At the r²SCAN+D3(BJ) level, Ba$_2$V$_2$O$_7$ in C2/m, no. 12 shows a mean electronic relative permittivity of 3.338 and a long-wavelength refractive index (mean over directions) of 1.827.
At the DFT (PBEsol) level, CaZnO$_2$ in Pnma, no. 62 shows a mean electronic relative permittivity of 4.473, a mean lattice thermal conductivity at 300 K of 3.127 W/(m K), a mean lattice thermal conductivity at 300 K with a single isotope of each element of 3.157 W/(m K) and a long-wavelength refractive index (mean over directions) of 2.115.
At the r²SCAN+D3(BJ) level, MgZnS2 in I-42d shows a mean electronic relative permittivity of 4.512, a long-wavelength refractive index (mean over directions) of 2.124 and a birefringence (extraordinary less ordinary index) of 0.015.
At the DFT (PBEsol) level, CsRb$_2$InBr$_3$Cl in Pm, no. 6 (-1.6% biaxial strain in the (001) plane) shows a mean electronic relative permittivity of 3.117 and a long-wavelength refractive index (mean over directions) of 1.766.
According to DFT (PBEsol), Cd2Zn2SeS3 in C2 (remark: doubtful) has a mean electronic relative permittivity of 6.624 and a long-wavelength refractive index (mean over directions) of 2.574.
According to DFT (PBEsol), Cs$_3$KH$_3$Br in Pmmm, no. 47 has a mean electronic relative permittivity of 2.926 and a long-wavelength refractive index (mean over directions) of 1.711.
According to r²SCAN+D3(BJ), MgIn$_2$SeS$_3$ in P1, no. 1 has a mean electronic relative permittivity of 5.093 and a long-wavelength refractive index (mean over directions) of 2.257.
According to DFT (r2SCAN), ordered Cs$_{0.5}$K$_{0.5}$GeF$_3$ in Pm, no. 6 has a mean electronic relative permittivity of 2.364 and a long-wavelength refractive index (mean over directions) of 1.538.
According to DFT (r2SCAN), CsVOBr$_2$Cl$_2$ in C2, no. 5 (remark: doubtful) has a mean electronic relative permittivity of 3.313 and a long-wavelength refractive index (mean over directions) of 1.820.
According to DFT (r2SCAN), Ba$_2$SrPbTe$_4$ in P2/m, no. 10 has a mean electronic relative permittivity of 6.856 and a long-wavelength refractive index (mean over directions) of 2.619.
According to DFT (PBEsol), NaAgZnSnS$_4$ in I-4, no. 82 (remark: doubtful) has a mean electronic relative permittivity of 6.439 and a long-wavelength refractive index (mean over directions) of 2.537.
According to DFT (PBEsol), K$_2$OsO$_2$BrCl$_3$ in Fmm2, no. 42 has a mean electronic relative permittivity of 3.177 and a long-wavelength refractive index (mean over directions) of 1.782.
When unstrained SiC (moissanite) is measured, the refractive index is 2.65 (single crystal, synthetic gemstone). When unstrained SiC (phase not stated) is measured, the electronic permittivity is 6.7 (table mostly at 300 K) and the size of the birefringence is 0.043 (visible). At the r²SCAN+D3(BJ) level, 27R-SiC in R3m (-2% uniaxial strain along [0001]) shows a mean electronic relative permittivity of 6.576, a long-wavelength refractive index (mean over directions) of 2.564 and a birefringence (extraordinary less ordinary index) of 0.020.
At the DFT (PBEsol) level, Ba$_2$CdH$_6$ in P-3m1, no. 164 (on the lattice of Ba2MgH6) (remark: doubtful) shows a mean electronic relative permittivity of 6.277 and a long-wavelength refractive index (mean over directions) of 2.506.
According to DFT (PBEsol), CdIn₂SSe₂Te in P1 (remark: doubtful) has a mean electronic relative permittivity of 8.275 and a long-wavelength refractive index (mean over directions) of 2.877.
According to DFT (r2SCAN), ordered CaGeTe$_{0.5}$Se$_{1.5}$ in Pm, no. 6 has a mean electronic relative permittivity of 9.646 and a long-wavelength refractive index (mean over directions) of 3.106.
According to DFT (LDA), IrAsTe in P2$_1$3, no. 198 has a mean electronic relative permittivity of 19.92, a long-wavelength refractive index (mean over directions) of 4.463 and a birefringence (extraordinary less ordinary index) of 0.000.
According to DFT (r2SCAN), PbF3 in Fm-3m has a mean electronic relative permittivity of 2.679, a long-wavelength refractive index (mean over directions) of 1.637 and a birefringence (extraordinary less ordinary index) of 0.000.
At the r²SCAN+D3(BJ) level, Hf$_3$Ge$_3$N$_8$ in R-3m, no. 166 shows a mean electronic relative permittivity of 7.651 and a long-wavelength refractive index (mean over directions) of 2.766.
According to DFT (r2SCAN), ordered Hf$_{0.5}$Ti$_{1.5}$SiC$_3$ in P3m1, no. 156 (-0.75% biaxial strain in the (0001) plane) (remark: doubtful) has a mean electronic relative permittivity of 13.82 and a long-wavelength refractive index (mean over directions) of 3.717.
According to DFT (r2SCAN), ordered Ga$_2$Se$_{1.5}$S$_{0.5}$Te in Cm, no. 8 has a mean electronic relative permittivity of 6.167 and a long-wavelength refractive index (mean over directions) of 2.483.
At the DFT (PBEsol) level, AuRhO2 in R-3m (remark: doubtful) shows a mean electronic relative permittivity of 15.74 and a long-wavelength refractive index (mean over directions) of 3.968.
At the DFT (PBEsol) level, Zn$_5$Tl$_2$S$_8$ in I-4m2, no. 119 (remark: doubtful) shows a mean electronic relative permittivity of 7.868, a mean lattice thermal conductivity at 300 K of 5.441 W/(m K), a lattice thermal conductivity across the c axis at 300 K of 5.167 W/(m K), a lattice thermal conductivity along the c axis at 300 K of 5.988 W/(m K), a mean lattice thermal conductivity at 300 K with a single isotope of each element of 5.549 W/(m K) and a long-wavelength refractive index (mean over directions) of 2.805.
At the DFT (r2SCAN) level, Sr$_2$OsH$_6$ in Fm-3m, no. 225 shows a mean electronic relative permittivity of 3.982, a long-wavelength refractive index (mean over directions) of 1.996 and a birefringence (extraordinary less ordinary index) of 0.000.